First-principles data

Formula  Symmetry  Case  Functional  Remark  Result
ZrRh₃Ge₂  No. 194  neutral Ge(Rh) defect (11-fold site), pure-element reservoirs, 36-atom supercell  r2SCAN  -  ΔE_f 2.41 eV
Y₅NiAu₄  No. 123  (101) slab, 6.9 Å thick  PET-OMat-S (machine-learned potential)  -  surface energy 0.97 J/m²
PdCuSn₂  No. 164  (112̄0) slab, 6.1 Å thick  PBEsol  -  vacuum work function 4.27 eV
Rb₂AgRhCl₆  -  film with its surfaces parallel to the (101̄0) planes, thickness: approx. 12 Å, indexing: ordered cell, substitution: Na for outermost Rb  PBEsol  -  calculated minimum vertical band gap 1.431 eV
Hf₂Fe₂IrRhAlIn  No. 24  -  PBEsol  -  volume 14.9 Å3/atom
CoPt3Ni3  R3m  (11-20) surface, 6.6 Å film  LDA  doubtful: it includes the strain energy of another functional's geometry  surface energy 2.79 J/m²
Cd₄MgZnS₆  No. 1  -  GW (G0W0 from r2SCAN)  -  calculated band gap E_g 2.76 eV
Hf₃ZrS₇Se  No. 6  Nb(Hf) defect (site 2 of 3), 1 in every 6 substituted  r2SCANh  doubtful  calculated largest energy gap near the Fermi level 0.334 eV; total spin moment m_s of the cell 1 μ_B; maximum atom-resolved spin moment 0.644 μ_B
AgNiO2  -  (001) film, about 7 Å thick (on the ordered crystal's own axes), with Cu for the outermost Ag  r2SCAN  -  magnetization M 0.25 μB/atom
CdZn5S5Se  R3  -  PBEsol  -  calculated largest energy gap near the Fermi level 1.763 eV; calculated occupied-unoccupied gap 1.763 eV
BiCrS₃  No. 2  Pb(Bi) defect, 1 in every 6 substituted  LDA  doubtful: the moment doesn't fit the electron count, so bands are partly filled on this k-mesh  total spin moment m_s of the cell 17.17 μ_B; maximum atom-resolved spin moment 2.886 μ_B
NiCu  No. 166  (101̄1) slab, 6.4 Å thick  PBEsol  -  density of states within about 0.2 eV of the Fermi energy 1.132 states/eV per atom; spin polarization around the Fermi energy -67.09 %; maximum atom-resolved spin moment 0.593 μ_B
FeB₄  No. 194  Al(B) defect (7-fold site), 1 in every 32 substituted  r2SCAN  doubtful  total spin moment m_s of the cell 10.27 μ_B; maximum atom-resolved spin moment 1.981 μ_B
Mg₅In  No. 38  -  r2SCAN  -  density 2.910 g cm⁻³; average distance from each atom to its closest neighbor 3.137 Å; a-axis lattice constant 5.174 Å; b-axis lattice constant 3.203 Å; c lattice constant 16.27 Å; average distance from Mg to its 12 nearest neighbors 3.169 Å
PdAu₆In₂  No. 12  -  SevenNet-l3i5 (machine-learned potential)  without LO-TO splitting  top zone-centre optical mode 126 cm-1
Zr₃Pt₂AuAl₃  No. 157  Ni(Pt) defect, 1 in every 6 substituted  PBEsol  -  substitutional energy 1.27 eV
La₄CoBi₂  No. 65  -  PBEsol  -  Debye temperature derived from elastic moduli 178.1 K
Zr₄TaC₄  No. 87  -  SevenNet-0 (machine-learned potential)  -  C44 59.29 GPa; Voigt-Reuss-Hill Poisson ratio ν_VRH 0.305; longitudinal acoustic velocity (polycrystalline average) 6.456 km/s; polycrystalline shear wave velocity 3.418 km/s; Debye temperature derived from elastic moduli 470.1 K
Ta₄NbSe₄  No. 87  -  PET-MAD-S 1.6 (machine-learned potential)  -  shear modulus (VRH average) 70.10 GPa; E_Hill 177.7 GPa; C11 201.7 GPa; C12 85.93 GPa; C13 89.96 GPa; C33 211.9 GPa
Sn4GeS4Se6  Cm  sheet, 1 layer  r2SCAN+D3(BJ)-ATM  -  E_f -0.37 eV per atom
Be25As2Te27  Imm2  close pair  r2SCAN  -  shortest As···As pair distance d_min 2.635 Å
Ge₂Si  No. 5  neutral V(Ge) defect (site 4 of 4), 24-atom supercell, Si-rich conditions  PBEsol  -  ΔE_f 2.61 eV
EuSe₂  No. 71  -  PBEsol  -  volume 25.7 Å3/atom
orthorhombic CaTiO₃  No. 62  Lu(Ca) defect, 1 in every 8 substituted  optB88-vdW  doubtful: it includes the strain energy of another functional's geometry  substitutional energy -0.47 eV